| Crystal | Space group | System | Theory | Remark | A_iso(⁶⁹Ga) [MHz] | b(⁶⁹Ga) (axial hf term, A∥ = a + 2b) [MHz] |
|---|---|---|---|---|---|---|
| β-Ga2O3 | C2/m | Li–N defect pair (Li_Ga–N_O), charge +1, spin 1, on the Ga site with 4 O at a mean 1.84 Å and the O site with 3 Ga at a mean 1.91 Å, about C1 symmetry, nucleus: Ga with 4 O at 1.80 to 1.99 Å, 2.74 Å from the atom with the most spin | DD-PBE0 on HSE06 geometries | the isotropic part lacks core polarization | 59.9 | 6.89 |
| wurtzite GaN | P63mc | Ge on Ga's site next to interstitial F, charge +1, spin 1/2, about C1 symmetry, nucleus: Ga with 4 N at 1.94 to 2.00 Å, 1.94 Å from the atom with the most spin | HSE | this charge is never the stable one; the isotropic part lacks core polarization | -76.5 | -1.84 |